Simulation summary

ScTiBiAlO$_{6}$ (R3, no. 146) was studied in optB86b-vdW+U (remark: doubtful: it includes the strain energy of another functional's geometry), where its alloy formation enthalpy from the R3 parent compounds Sc$_{2}$BiAlO$_{6}$ and Ti$_{2}$BiAlO$_{6}$ equals 24.90 meV/atom.